First-principles data

a (10-10)-oriented SiC surface (P6_3/mmc, hexagonal) (t_film = 12.4 Å) was studied in PBE, where its density of states within about 0.2 eV of the Fermi level equals 0.369 states/eV per atom.
A 2D form of PtTe (R-3m, rhombohedral) (1-layer) was studied in LDA, where its density of states within about 0.2 eV of the Fermi level equals 0.560 states/eV per atom.
half-Heusler MnNiAs was studied in LDA, where its density of states within about 0.2 eV of the Fermi level equals 0.279 states/eV per atom, its mean Fermi velocity equals 6.349 10⁵ m/s, its spin polarisation near the Fermi level equals 99.52 % and its largest spin moment on one atom equals 3.702 μB.
A (111)-oriented film of Mo (t ≈ 13 Å, outermost Mo atoms replaced with In) was studied in WC, where its density of states within about 0.2 eV of the Fermi level equals 0.901 states/eV per atom.
a (010)-oriented Ti4CN3 surface (C2/m, monoclinic) (t_film = 7.5 Å) was studied in LDA (remark: doubtful), where its density of states within about 0.2 eV of the Fermi level equals 0.377 states/eV per atom.
a (11-20)-oriented BaAu2 surface (P6/mmm, hexagonal) (t_film = 7.2 Å) was studied in PBEsol (remark: doubtful), where its density of states within about 0.2 eV of the Fermi level equals 0.256 states/eV per atom.
Within PBE+D3(BJ), a 2D form of ZrTe2 (P-3m1, trigonal) (2 layers thick) is found to have a density of states within about 0.2 eV of the Fermi level of 0.323 states/eV per atom.
Within BLYP, a (010)-oriented Ta2NbCN2 surface (Amm2, orthorhombic) (t_film = 9.1 Å) is found to have a density of states within about 0.2 eV of the Fermi level of 0.506 states/eV per atom.
Within PBEsol, a (100)-oriented Ni2Al5 surface (C2/m, monoclinic) (t_film = 4.4 Å) is found to have a density of states within about 0.2 eV of the Fermi level of 0.584 states/eV per atom.
Nb4C3 (R-3m, rhombohedral) was studied in PBE, where its density of states within about 0.2 eV of the Fermi level equals 0.384 states/eV per atom.
Within r²SCAN, a (100)-oriented film of YMnAl (~10 Å thick, indexed on the ordered crystal's axes, outermost Al replaced by As) is found to have a density of states within about 0.2 eV of the Fermi level of 0.634 states/eV per atom, a spin polarisation near the Fermi level of -9.38 % and a largest spin moment on one atom of 3.950 μB.
Within PBE, the (100) surface of Ni2InSb (Pmn21) (7.6 Å film) is found to have a density of states within about 0.2 eV of the Fermi level of 0.489 states/eV per atom.
a (110)-oriented bcc Fe surface (Im-3m, cubic) (t_film = 16.0 Å) was studied in PBE, where its density of states within about 0.2 eV of the Fermi level equals 1.051 states/eV per atom, its spin polarisation near the Fermi level equals 21.48 % and its largest spin moment on one atom equals 2.549 μB.
Within LDA, NbVC (P3m1) is found to have a density of states within about 0.2 eV of the Fermi level of 0.613 states/eV per atom.
a (001)-oriented CaGe surface (Cmcm, orthorhombic) (t_film = 11.8 Å) was studied in PBE (remark: doubtful), where its density of states within about 0.2 eV of the Fermi level equals 0.235 states/eV per atom.
HfWN2 (P-6m2, hexagonal) was studied in vdW-DF-cx, where its density of states within about 0.2 eV of the Fermi level equals 0.181 states/eV per atom and its mean Fermi velocity equals 2.784 10⁵ m/s.